We ran r2SCAN on ZnGa$_{2}$S$_{4}$ (zinc gallium sulfide) [No. 111] (remark: signs depend on the cell's orientation) and found that its Pockels coefficient r$_{41}$ is -2.01 pm/V and its Pockels coefficient r$_{63}$ is -1.92 pm/V.
When CoAsS [Pca21] is calculated with r2SCAN (remark: signs depend on the cell's orientation), the Pockels coefficient r$_{33}$ is 1.09 pm/V, the Pockels coefficient r$_{23}$ is 0.21 pm/V, the Pockels coefficient r$_{42}$ is 0.19 pm/V, the Pockels coefficient r$_{13}$ is 0.03 pm/V and the Pockels coefficient r$_{51}$ is 0.00 pm/V.
We ran r2SCAN on B$_{3}$Be$_{2}$O$_{7}$Rb [No. 31] (remark: signs depend on the cell's orientation) and found that its Pockels coefficient r$_{33}$ is -0.62 pm/V, its Pockels coefficient r$_{23}$ is 0.56 pm/V, its Pockels coefficient r$_{42}$ is 0.30 pm/V, its Pockels coefficient r$_{51}$ is -0.19 pm/V and its Pockels coefficient r$_{13}$ is -0.04 pm/V.
When Ag2MgSnS4 [I-4] is calculated with r2SCAN (remark: signs depend on the cell's orientation), the Pockels coefficient r$_{63}$ is -3.23 pm/V, the Pockels coefficient r$_{41}$ is -3.19 pm/V, the Pockels coefficient r$_{51}$ is 0.24 pm/V and the Pockels coefficient r$_{13}$ is 0.18 pm/V.
When BeCuGaSe$_{3}$ [No. 8] is calculated with r2SCAN (remark: signs depend on the cell's orientation), the Pockels coefficient r$_{13}$ is 0.62 pm/V, the Pockels coefficient r$_{42}$ is 0.39 pm/V, the Pockels coefficient r$_{23}$ is 0.35 pm/V and the Pockels coefficient r$_{51}$ is 0.20 pm/V.
When Sb$_{2}$Sr$_{2}$Zn [No. 36] is calculated with r2SCAN and r2SCAN+rVV10 (remark: signs depend on the cell's orientation), the Pockels coefficient r$_{33}$ is 2.82 pm/V, the Pockels coefficient r$_{42}$ is -1.13 pm/V, the Pockels coefficient r$_{13}$ is 0.57 pm/V, the Pockels coefficient r$_{51}$ is 0.48 pm/V and the Pockels coefficient r$_{23}$ is -0.20 pm/V.
When AsSr [No. 189] is calculated with r2SCAN and r2SCAN+rVV10 (remark: signs depend on the cell's orientation), the Pockels coefficient r$_{11}$ is 0.38 pm/V.
When Ag2In2GeS6 [Cc] is calculated with r2SCAN (remark: signs depend on the cell's orientation), the Pockels coefficient r$_{51}$ is -0.50 pm/V, the Pockels coefficient r$_{21}$ is -0.27 pm/V, the Pockels coefficient r$_{62}$ is -0.14 pm/V and the Pockels coefficient r$_{33}$ is -0.11 pm/V.
We ran r2SCAN on As$_{4}$FeSi$_{4}$ [No. 1] (remark: signs depend on the cell's orientation) and found that its Pockels coefficient r$_{41}$ is 0.19 pm/V, its Pockels coefficient r$_{63}$ is 0.17 pm/V, its Pockels coefficient r$_{21}$ is -0.15 pm/V, its Pockels coefficient r$_{33}$ is 0.14 pm/V, its Pockels coefficient r$_{23}$ is 0.13 pm/V and its Pockels coefficient r$_{52}$ is 0.11 pm/V.
When AgIn$_{5}$Te$_{8}$ [No. 111] is calculated with r2SCAN and r2SCAN+rVV10 (remark: signs depend on the cell's orientation), the Pockels coefficient r$_{41}$ is 7.22 pm/V and the Pockels coefficient r$_{63}$ is 6.75 pm/V.
When CaLaMgO$_{6}$Ta [No. 7] is calculated with r2SCAN (remark: signs depend on the cell's orientation), the Pockels coefficient r$_{33}$ is -1.10 pm/V, the Pockels coefficient r$_{62}$ is 0.96 pm/V, the Pockels coefficient r$_{53}$ is 0.47 pm/V and the Pockels coefficient r$_{21}$ is 0.18 pm/V.
We ran r2SCAN and r2SCAN+rVV10 on AgGaMgSe$_{3}$ [No. 8] (remark: signs depend on the cell's orientation) and found that its Pockels coefficient r$_{23}$ is 1.18 pm/V, its Pockels coefficient r$_{13}$ is -0.91 pm/V, its Pockels coefficient r$_{42}$ is -0.20 pm/V and its Pockels coefficient r$_{21}$ is -0.04 pm/V.
When Se$_{3}$Si$_{2}$Te [No. 8] is calculated with r2SCAN and r2SCAN+rVV10 (remark: signs depend on the cell's orientation), the Pockels coefficient r$_{62}$ is 0.05 pm/V, the Pockels coefficient r$_{21}$ is 0.03 pm/V, the Pockels coefficient r$_{13}$ is 0.03 pm/V and the Pockels coefficient r$_{42}$ is 0.03 pm/V.
When SrBPO$_{5}$ (strontium borophosphate) [No. 152] is calculated with r2SCAN (remark: signs depend on the cell's orientation), the Pockels coefficient r$_{41}$ is -0.28 pm/V and the Pockels coefficient r$_{11}$ is 0.13 pm/V.
When cinnabar mercury(II) telluride is calculated with r2SCAN and r2SCAN+rVV10 (remark: signs depend on the cell's orientation), the Pockels coefficient r$_{11}$ is 2.98 pm/V and the Pockels coefficient r$_{41}$ is -2.15 pm/V.
When SnS (stannous sulfide) [No. 36] is calculated with r2SCAN and r2SCAN+rVV10 (remark: signs depend on the cell's orientation), the Pockels coefficient r$_{33}$ is -14.0 pm/V, the Pockels coefficient r$_{13}$ is -11.5 pm/V, the Pockels coefficient r$_{51}$ is -9.79 pm/V, the Pockels coefficient r$_{23}$ is 8.33 pm/V and the Pockels coefficient r$_{42}$ is 3.93 pm/V.
We ran r2SCAN and r2SCAN+rVV10 on wurtzite cadmium monosulfide (remark: signs depend on the cell's orientation) and found that its Pockels coefficient r$_{33}$ is -3.05 pm/V, its Pockels coefficient r$_{13}$ is 1.62 pm/V and its Pockels coefficient r$_{51}$ is 1.52 pm/V.
When Al$_{2}$AuCuTe$_{4}$ [No. 82] is calculated with r2SCAN and r2SCAN+rVV10 (remark: signs depend on the cell's orientation), the Pockels coefficient r$_{41}$ is 3.62 pm/V, the Pockels coefficient r$_{63}$ is 3.25 pm/V, the Pockels coefficient r$_{13}$ is 0.06 pm/V and the Pockels coefficient r$_{51}$ is 0.02 pm/V.
We ran r2SCAN on MgSSeZn [No. 160] (remark: signs depend on the cell's orientation) and found that its Pockels coefficient r$_{22}$ is -1.34 pm/V, its Pockels coefficient r$_{33}$ is 1.06 pm/V, its Pockels coefficient r$_{13}$ is -0.72 pm/V and its Pockels coefficient r$_{51}$ is -0.44 pm/V.
We ran r2SCAN on BiO$_{3}$Zn [No. 146] (remark: signs depend on the cell's orientation) and found that its Pockels coefficient r$_{51}$ is 4.93 pm/V, its Pockels coefficient r$_{41}$ is -3.64 pm/V, its Pockels coefficient r$_{11}$ is -2.87 pm/V, its Pockels coefficient r$_{33}$ is -2.73 pm/V, its Pockels coefficient r$_{22}$ is -1.29 pm/V and its Pockels coefficient r$_{13}$ is 0.88 pm/V.
When CaHfO$_{7}$Si$_{2}$ [No. 5] is calculated with r2SCAN (remark: signs depend on the cell's orientation), the Pockels coefficient r$_{41}$ is 2.17 pm/V, the Pockels coefficient r$_{43}$ is -1.77 pm/V, the Pockels coefficient r$_{32}$ is -1.18 pm/V, the Pockels coefficient r$_{52}$ is 0.74 pm/V, the Pockels coefficient r$_{63}$ is 0.73 pm/V and the Pockels coefficient r$_{22}$ is 0.57 pm/V.
We ran r2SCAN on ZnS [P63mc] (remark: signs depend on the cell's orientation) and found that its Pockels coefficient r$_{33}$ is -2.08 pm/V, its Pockels coefficient r$_{13}$ is 1.02 pm/V and its Pockels coefficient r$_{51}$ is 1.02 pm/V.
We ran r2SCAN and r2SCAN+rVV10 on In$_{2}$Te$_{3}$ (indium sesquitelluride) [No. 9] (remark: signs depend on the cell's orientation) and found that its Pockels coefficient r$_{33}$ is 21.2 pm/V, its Pockels coefficient r$_{13}$ is -8.51 pm/V, its Pockels coefficient r$_{11}$ is 6.88 pm/V, its Pockels coefficient r$_{51}$ is -3.58 pm/V, its Pockels coefficient r$_{53}$ is 2.57 pm/V and its Pockels coefficient r$_{23}$ is -2.42 pm/V.
We ran r2SCAN and r2SCAN+rVV10 on Mg$_{4}$Se$_{5}$Zn [No. 160] (remark: signs depend on the cell's orientation) and found that its Pockels coefficient r$_{22}$ is -0.89 pm/V, its Pockels coefficient r$_{33}$ is 0.56 pm/V, its Pockels coefficient r$_{13}$ is -0.51 pm/V and its Pockels coefficient r$_{51}$ is -0.36 pm/V.